GaBa₃S₄Cl (Pnma) by HSE06 -> calculated band gap 4.20 eV
K4CdPu3O12 (Im-3m) by HSE06 -> calculated band gap 2.08 eV
MnP-type zirconium monotelluride (Pnma) by HSE06 -> calculated band gap 0.00 eV
Al₂La₅Sb (I4/mcm) by r2SCAN -> calculated band gap 0.00 eV